SiHCl$_3$(ads) → SiCl$_3$(ads) + H(ads) on Si-terminated PtSi(011) (axes b < a < c); RPBE//rev-vdW-DF2 (remark: the reactant is unbound in this method, so this means little); E$_{TS}$ − E$_{IS}$, with the adsorbed reactant as initial state 0.34 eV